First-principles data

r2SCAN+rVV10 gives KNa3Al4Se6 (potassium sodium aluminum selenide) [C2/m, no. 12] a heat of formation of -1.1 eV per atom.
r2SCAN+U with 3 eV on V predicts that MgV2O5 (magnesium vanadium oxide) [Cmcm, no. 63] (element: O, u: V 3) has a formation energy of a surface O vacancy of 2.43 eV.
HSEsol predicts that CdAlSbTe [R3m, no. 160] has a calculated Eg^dir of 1.81 eV, a calculated SOC-corrected band gap of 1.54 eV, a D_calc of 5.20 g cm⁻³ and an energy relative to the most stable decomposition products of 15 meV per atom.
DFT (r2SCAN) predicts that the He interstitial in Hf-Sn compound Hf3Sn [I4/mmm, no. 139] has a binding energy of an extra helium atom to the host lattice of -3.50 eV, a change in cell volume induced by one extra helium atom of 7.5 Å³ and a net cell magnetic moment change ΔM for one added He atom of 0.00 Bohr magnetons.
r2SCANh gives Sn3GeTe4 [R3m, no. 160] a calculated Eg^dir of 0.61 eV, a D_calc of 6.08 g cm⁻³ and an energy relative to the most stable decomposition products of 21 meV per atom.
DFT (r2SCAN) predicts that olivine-type LiScGeO4 has a calculated band gap Eg of 4.8 eV.
hybrid DFT (HSE06) predicts that CuGaGeTe4 [I-4, no. 82] has a calculated band gap Eg of 0.9 eV.
r2SCAN+rVV10 predicts that LaCrOS2 [Pnma, no. 62] has a bulk modulus K of 102 GPa.
DFT (r2SCAN) predicts that ZrFe3 [P63/mmc] has a particle elongation (Gibbs–Wulff construction) of 1, a degree of flatness of the equilibrium particle shape of 1, a surface area fraction of the dominant form on the equilibrium crystal shape of 26 %, an area-weighted mean surface energy from the Wulff construction of 2.35 J m-2, a formation energy of a 5 nm nanoparticle of 0.125 eV per atom and a Wadell sphericity of the Wulff polyhedron of 0.98.
DFT (r2SCAN) predicts that the Ac-Cd-Tl compound Ac2CdTl [Fm-3m, no. 225] has a D_calc of 9.27 g cm⁻³, an energy relative to the most stable decomposition products of 15 meV per atom, a crystal binding energy relative to isolated atoms of 2.97 eV per atom and a Fermi-level density of states of 0.61 per eV per atom.
DFT (r2SCAN) gives the Ni-Pt compound NiPt3 [R-3m, no. 166] (remark: the magnetic order is undecided) a magnetic moment of 0.4 μB/atom.
DFT (r2SCAN) predicts that the P interstitial in Zr3O (zirconium oxide) [R32, no. 155] has a binding energy of an extra phosphorus atom to the host lattice of 1.80 eV, a change in cell volume induced by one extra phosphorus atom of 15.9 Å³ and a net cell magnetic moment change ΔM for one added P atom of 0.00 Bohr magnetons.